Calculated properties

| Compound | Space group | Case | Functional | Remark | Result |
|---|---|---|---|---|---|
| clean amorphous InGaZnO4 surface | - | O atom (bonded to C; one of 5 alike) of intact adsorbed Mo(CO)6, θ = 0.86 nm⁻² | r2SCAN ΔSCF on r2SCAN+rVV10 geometries | its lab check passed, but had no case like this; one small patch, and a learned potential made the glass | BE(O 1s) relative to E_vac of the surface prior to adsorption (single-line experimental calibration) 539.66 eV; ΔEB(O 1s) relative to the substrate line 3.62 eV; O 1s CLS in the initial-state approximation, relative to the substrate peak 2.82 eV; final-state relaxation term in BE(O 1s) − BE(substrate O 1s) 0.80 eV |
| clean Ru(0001) | - | (1,3-cyclohexadiene)(p-cymene)ruthenium adsorbed on a full inhibitor layer of butanethiol (bound by BuSH → C4H9S* + ½ H2; 5.7 per nm²), cell footprint 1.57 nm², gas pressure set to 10 Pa | transition-state theory on optB88-vdW//r2SCAN+rVV10 | not checked against measurements; with estimated vibrations | log10 of the equilibrium fractional coverage by the intact molecule at 250 °C, ignoring reactions -7.3 |
| α-quartz SiO2 | P3221 | Cd on Si's site, net spin 0 μB at charge 0 and 1 μB at charge -1 | HISS | it has rearranged away from the named sites | total mass-weighted distortion ΔQ (0/-1) 16.26 amu^½ Å; max. atomic displacement, 0/-1 1.74 angstrom |
| beta-Si3N4 | - | (V_N–C_Si) defect complex, charge -2, spin 1/2, on the N site with 3 Si at a mean 1.74 Å, about C1 symmetry, nucleus: N with 2 Si at 1.62 Å, 2.71 Å from the atom with the most spin | hybrid DFT (HSE06) | - | local p-channel spin population (PAW-sphere projection) 0.010 electrons |
| β-Ga2O3 | - | Bi_Ga center, lowest-energy configuration for each charge state | hybrid DFT (HSE06) | not checked against measurements | relaxation volume in charge state 0 17.1 Å3; rate of change of formation energy with (001) in-plane biaxial tensile strain at charge 0 -301 meV/%; strain coefficient of the formation energy for uniaxial stress along [100], tension positive, charge state q = 0 -61 meV/% |
| the fifth transition state in the aqueous cleavage of the Si-N bond of Si(NH2)2F-N(SiH3)2 (a cluster model of silicon nitride) by water | - | 3 further explicit waters, in pure water, associative path; at this point: H transfer | B3LYP-D4/C-PCM | - | Si–N distance to the leaving group 1.953 angstrom; magnitude of the unstable-mode frequency 333 cm-1 |
| free-standing (001) slab of antipolar orthorhombic (Pbca) Hf0.5Zr0.5O2 with 8 cation layers | - | Miller indices referred to a 10.0 × 5.2 × 5.1 Å cell, alternating Hf and Zr planes, clean surface | r2SCAN+rVV10 | not checked against measurements | average bond distance in metal layer 1 counting inward from the surface (mean of top and bottom) 2.058 angstrom; average bond distance in metal layer 2 counting inward from the surface (mean of top and bottom) 2.140 angstrom; average bond distance in metal layer 3 counting inward from the surface (mean of top and bottom) 2.142 angstrom; average bond distance in metal layer 4 counting inward from the surface (mean of top and bottom) 2.142 angstrom |
| inward diffusion of F at the Si-terminated NiSi2(111) surface | - | 2.0 F atoms/nm², from its most stable site on the surface to that up to 2.58 Å deep | RPBE on rescaled rev-vdW-DF2 geometries | not checked against measurements; a whole plane shifted sideways, so it may depend on the slab's size; a lower route may have been missed | overall classical barrier height (ZPE excluded) 4.57 eV |
| reaction Ni(dmap)* → Ni(CH3N(CH2)CH2CH(CH3)O)* + H* on Ni-terminated δ-Ni2Si(100) (axes b < a < c) | - | dmap: 1-dimethylamino-2-propoxide | harmonic transition-state theory on rev-vdW-DF2 | this method missed its lab check on barriers; the barrier may be too low, as DFT didn't follow the whole path | log10 of the forward rate coefficient in s⁻¹ at 200 °C 2.8; log10 of the forward rate coefficient in s⁻¹ at 300 °C 4.7; log10 of the forward rate coefficient in s⁻¹ at 400 °C 6.0; common logarithm of the rate constant of the back reaction in s⁻¹ per site, at 300 °C and unit coverages 8.0 |
| an isolated pair of neutral B and Fe atoms | - | lowest electronic state found, relative to the separate atoms | scalar-relativistic Hartree-Fock | not checked against measurements | pair interaction energy at an interatomic distance of 0.1 Å 9356.0 eV; pair interaction energy at an interatomic distance of 0.125 Å 6540.4 eV; pair interaction energy at an interatomic distance of 0.15 Å 4786.6 eV; pair interaction energy at an interatomic distance of 0.2 Å 2763.0 eV; pair interaction energy at an interatomic distance of 0.25 Å 1703.1 eV; pair interaction energy at an interatomic distance of 0.3 Å 1110.1 eV |
| ZrSiO4 | I41/amd, No. 141 | N_O center, charge state -1 | DFT (r2SCAN) | such values missed their lab check | initial-state ΔEB(O 1s), defective minus perfect crystal, for a single atom 2.5 Å from the defect centre (lower signed value of 2 site types there) -0.53 eV; initial-state O 1s core-level binding energy shift relative to the pristine crystal for an atom 2.5 Å from the defect center (higher value of 2 inequivalent site types at that distance) -0.45 eV; O 1s binding-energy shift from the defect-free crystal in the initial-state approximation (average of 2 atoms 2.8 Å from the defect center) -0.39 eV; O 1s binding-energy shift from the defect-free crystal in the initial-state approximation (average of 4 atoms 2.9 Å from the defect center) -0.36 eV; O 1s binding-energy shift from the defect-free crystal in the initial-state approximation (average of 2 atoms 3.1 Å from the defect center) -0.35 eV; initial-state shift in O 1s core-electron binding energy (ΔCEBE) from its perfect-crystal value, for a single atom 3.4 Å from the defect center -0.23 eV |
| ring opening of adsorbed cyclo[SiSiSi] to adsorbed SiSiSi on Rh(111) | - | - | RPBE//rev-vdW-DF2 | not checked against measurements; an adsorbate's atoms are at most weakly bonded to each other | ΔE_rxn (species adsorbed separately) 0.13 eV |
| bare Mo(110) as against amorphous SiO2 with 4.1 × 10¹⁴ OH/cm² | - | initial uptake of bis(ethylbenzene)molybdenum after the inhibitor butanal (100 Pa; a layer with a one-molecule gap in each cell wherever it stays), precursor supplied at 10 Pa | transition-state theory on r2SCAN+rVV10 (no better than guessing on published processes) | this method missed its lab check on sticking probabilities; first steps on ideal surfaces, not a film's selectivity; one patch of a glass that a learned potential made; the limits are for a further step that takes 1 s or no time; the slab has a lower form; this approach missed its lab check on selectivity; uptake on Mo(110) may be too high; uptake on SiO2 is rough | lower bound on log10 of the ratio of uptake rates, Mo(110) to SiO2, at 150 °C -12.1; lower bound on log10 of the ratio of uptake rates, Mo(110) to SiO2, at 250 °C -9.9; lower bound on log10 of the ratio of uptake rates, Mo(110) to SiO2, at 350 °C -8.3; upper limit of the log10 uptake-rate ratio Mo(110)/SiO2 at 150 °C -10.6; upper limit of the log10 uptake-rate ratio Mo(110)/SiO2 at 250 °C -6.0; upper limit of the log10 uptake-rate ratio Mo(110)/SiO2 at 350 °C -2.9 |
| hydroxylated (-111) surface of monoclinic HfO2 with 2.3 terminal and 2.3 bridging OH groups per nm² | - | S atom (in C2H5S; bonded to C, and to 2 Hf of the surface) of the adsorbed product of the step OH* + EtSH → SEt* + H2O, θ = 0.76 nm⁻² | r2SCAN ΔSCF on r2SCAN+rVV10 geometries | its lab check passed, but had no case like this; the product may have lower forms | BE(S 2p3/2) relative to E_vac of the surface prior to adsorption (single-line experimental calibration) 166.56 eV |
| smooth, adsorbate-free (411)-oriented BCC Mo surface | - | smallest surface unit cell | DFT (r2SCAN) | - | relative change of the spacing between the first and second atomic layers on relaxation -12.1 % |
| Se vacancy with added O near the interface of amorphous HfO2 on monolayer WSe2 | - | 1.6 Å from interface 1 in monolayer WSe2 | TASK | one site in one model; shallow levels aren't counted | charge state stable throughout the bandgap of single-layer WSe2 0.00 e |
| 3C-SiC | - | H_i center, net charge -1 per defect, number density 1 x 10^20/cm^3, scattering by free charge carriers excluded | PBEsol (partly with r2SCAN force constants) + T-matrix and Boltzmann transport | the same calculation in r2SCAN missed its lab check on dopants that give free carriers; the defect's scattering is probably a little low | ⟨τph-def⁻¹⟩ at 2 THz (IFC perturbation only) 0.077 ns⁻¹; ⟨τph-def⁻¹⟩ at 3 THz (IFC perturbation only) 0.43 ns⁻¹; ⟨τph-def⁻¹⟩ at 4 THz (IFC perturbation only) 1.6 ns⁻¹; ⟨τph-def⁻¹⟩ at 6 THz (IFC perturbation only) 24 ns⁻¹; ⟨τph-def⁻¹⟩ at 8 THz (IFC perturbation only) 100 ns⁻¹; ⟨τph-def⁻¹⟩ at 12 THz (IFC perturbation only) 25 ns⁻¹ |
| P at the Σ5 (001) twist grain boundary in fcc Ir | - | substituting for Ir, 1.35 solute atoms per nm² | DFT (r2SCAN) | - | smallest distance between an phosphorus atom and any iridium atom 2.24 angstrom; net Bader charge of the P solute atom 0.27 e; segregation-induced normal expansion of the grain boundary, relative to the undecorated boundary -0.03 angstrom |
| the gas-phase dissociative electron attachment e⁻ + BMe2(OSiH3) → BMe2 + SiH3O⁻ | - | - | PBE0-D3(BJ)//ωB97X-D3(BJ) | not checked against measurements | 0 K thermochemical limit for the reaction 3.15 eV |
| MgO(111) (hydroxylated, bridging OH: 13.1 nm⁻²) | - | Cl atom (bonded to Ti; accepting an H bond from O; one of 4 alike) of intact adsorbed TiCl4, θ = 1.09 nm⁻² | r2SCAN ΔSCF on r2SCAN+rVV10 geometries | not checked against measurements; a bond of the surface opens | EB(Cl 2p3/2) − EB(Cl 2p3/2, Cl bonded to Ti in TiCl4 gas) -5.02 eV; initial-state contribution to the chlorine 2p3/2 chemical shift from chlorine bonded to titanium in TiCl4 vapour -4.16 eV; core-hole screening part of the Cl 2p3/2 CLS relative to Cl bonded to Ti in an isolated TiCl4 molecule -0.86 eV |
| F_i defect in amorphous In-Zn oxide, cation ratio In:Zn = 1:5 | - | at a site where it rests at charge -1 as a fluoride ion, with F bonded to Zn at 2.03 Å, Zn at 2.13 Å, Zn at 2.46 Å, Zn at 2.47 Å, In at 2.63 Å, Fermi level at the conduction band minimum, against ½F2 | DD-PBE0 | a learned potential made the glass; not checked against measurements; one site in one model; includes a lasting rearrangement of the glass | formation energy in charge state -1 -2.92 eV |
| missing Al atom in the fcc Al(110) surface | - | ideal bulk termination | RPBE + transition-state theory with r2SCAN vibrations | the same calculation in r2SCAN missed its lab check on pure metals' adatoms; this ideal face wouldn't be stable in equilibrium | log10[Dd (cm²/s)] across [-110] at T = 300 °C -5.8 |
| clean W(110) | - | ordered monolayer of the thiol C11H24OS (R-SH → RS* + ½ H2, R = 11-hydroxyundecyl), surface density 4.04 molecules per nm², 2 in each cell | optB88-vdW on rev-vdW-DF2 geometries | not checked against measurements; noisy by about 0.05 eV | surface work function prior to functionalisation 5.07 eV |
| the gas-phase dissociative ionization e⁻ + InMe(iPr) → In(iPr)⁺ + CH3 + 2 e⁻ | - | - | r2SCAN-D4//ωB97X-D3(BJ) | not checked against measurements | 0 K thermochemical limit for the reaction 7.60 eV |